DFT results

Q: What does PET-OMat-S (machine-learned potential) give for PdNi$_{6}$ [C2/m, #12]?
A: The enthalpy of formation is 0.03 eV per atom.

Q: What does r2SCAN+rVV10 give for TaMo$_{2}$S$_{3}$Se$_{3}$ [Cm, #8] (remark: doubtful: it includes the strain energy of another functional's geometry)?
A: The enthalpy of formation is -0.97 eV per atom.